Simulation summary

| Crystal | Symmetry | Method | Remark | Formation energy per atom [eV per atom] | experimental value |
|---|---|---|---|---|---|
| SrN6 | Fddd | DFT-LDA | doubtful: it includes the strain energy of another functional's geometry | -0.46 | formation enthalpy = 8.8 kJ/mol, or 0.013 eV/atom (298 K) |